DFT results

We ran r²SCAN+rVV10 on HNMe2 adsorbed on Ru(0001), with a full layer of H in fcc hollows (coverage 0.99 per nm², intact) (remark: not checked against measurements) and found that its electronic adsorption energy ΔE_ads, exothermic negative is -0.67 eV.

We ran r²SCAN+rVV10 on TiCl4 on the clean SrO-terminated tetragonal SrTiO3(001) surface (molecularly adsorbed at 0.83 per nm²) (remark: not checked against measurements; the real surface's reconstruction is left out; a bond of the surface opens) and found that its electronic adsorption energy ΔE_ads, exothermic negative is -4.50 eV.

When TiCl4 adsorbed on GaN(0001), with H on three in four of the top Ga atoms (molecularly adsorbed at 0.95 per nm²) is calculated with r²SCAN+rVV10 (remark: not checked against measurements; the slab has an unscreened polarization field; a bond of the surface opens), the electronic adsorption energy ΔE_ads, exothermic negative is -1.90 eV.

When Cl(ads) on CoSi(100), Co/Si-terminated is calculated with rev-vdW-DF2 (remark: this method missed its lab check), the adsorbate binding energy (negative = attractive) is -3.45 eV and the formation energy referenced to gas-phase HCl and H2 is -1.17 eV.

When COS/β-Si3N4(0001) with 6.0 NH2 and 6.0 NH per nm² (molecularly adsorbed at 0.67 per nm²) is calculated with rev-vdW-DF2//r²SCAN+rVV10 (remark: not checked against measurements), the electronic adsorption energy ΔE_ads, exothermic negative is -0.21 eV.

We ran ωB97M-V//r²SCAN+rVV10 on ZnEt2 adsorbed on bare α-Al2O3(0001) (molecularly adsorbed at 0.73 per nm²) (remark: not checked against measurements; at best metastable, as a reacted form is lower in r2SCAN+rVV10) and found that its electronic adsorption energy ΔE_ads, exothermic negative is -2.17 eV.

When HI on trimethylsilylated α-cristobalite SiO2(101) (2.4 OSiMe3 and 2.4 OH per nm²) (molecularly adsorbed at 0.61 per nm²) is calculated with r²SCAN+rVV10 (remark: not checked against measurements; one of several forms of this termination), the electronic adsorption energy ΔE_ads, exothermic negative is -0.36 eV.

When MoO2(ads) on C-precovered Mo(110) with an C areal density of 7.1 × 10^14 cm⁻² (1.12 nm² surface supercell) is calculated with RPBE//rev-vdW-DF2 (remark: the same calculation in rev-vdW-DF2 missed its lab check on clean surfaces; the surface itself rearranges; the layer rearranges into a higher form than its reference, and a lower one may exist; the layer has a lower arrangement that the search missed; the search may have missed a lower arrangement of the layer; may include a further rebuilding of the surface), the adsorbate binding energy (negative = attractive) is -6.29 eV.

We ran r²SCAN+rVV10 on atomic H adsorbed on diamond(100)-(2×1), with one H on each dimer atom (coverage 0.99 per nm²) (remark: not checked against measurements) and found that its electronic adsorption energy ΔE_ads, exothermic negative is -0.10 eV and its adsorption energy with respect to 1/2 H2(g) is 2.24 eV.

We ran HSE06-D3//r²SCAN+rVV10 on SiMeCl3 adsorbed on bare Si(100), with buckled dimers (p(2×2)) (molecularly adsorbed at 0.85 per nm²) (remark: the same calculation in r2SCAN+rVV10 missed its lab check; at best metastable, as a reacted form is lower in r2SCAN+rVV10) and found that its electronic adsorption energy ΔE_ads, exothermic negative is -0.68 eV.

We ran optB88-vdW//rev-vdW-DF2 on SiH2I2 adsorbed on tetragonal MoSi2(110) with mixed Mo/Si termination (remark: the same calculation in rev-vdW-DF2 missed its lab check) and found that its adsorbate binding energy (negative = attractive) is -2.70 eV and its ΔE_f (vs. HI(g), SiH4(g), H2(g)) is -4.07 eV.

When NiCp2 adsorbed on hydroxylated anatase TiO2(001), with 4.7 terminal OH per nm² (molecularly adsorbed at 0.78 per nm²) is calculated with rev-vdW-DF2//r²SCAN+rVV10 (remark: not checked against measurements; the gap nearly closes, so it's sensitive to the cell and method; the real surface's reconstruction is left out), the electronic adsorption energy ΔE_ads, exothermic negative is -0.71 eV.

We ran ωB97M-V//r²SCAN+rVV10 on atomic O adsorbed on bare hexagonal La2O3(0001) (θ = 0.83 nm⁻²) (remark: not checked against measurements) and found that its electronic adsorption energy ΔE_ads, exothermic negative is -2.69 eV and its adsorption energy with respect to 1/2 O2(g) is -0.02 eV.

We ran RPBE on CH3/Cu(111), clean surface (molecularly adsorbed at 1.14 per nm²) (remark: the same calculation in r2SCAN+rVV10 missed its lab check) and found that its electronic adsorption energy ΔE_ads, exothermic negative is -1.10 eV.

When AlMe3 adsorbed on aminated monoclinic HfO2(001), with 3.8 bridging NH2 and 3.8 bridging OH per nm² (coverage 0.95 per nm², intact) is calculated with RPBE-D3//r²SCAN+rVV10 (remark: not checked against measurements; counts from the monomer, though the vapour can be largely dimers; the surface is metastable, as it has a lower form), the electronic adsorption energy ΔE_ads, exothermic negative is -1.33 eV.

When tBuCOOH adsorbed on TiN(111), with a full layer of NH in the places of the next N (molecularly adsorbed at 1.08 per nm²) is calculated with r²SCAN+rVV10 (remark: not checked against measurements; an idealized termination), the electronic adsorption energy ΔE_ads, exothermic negative is -0.67 eV.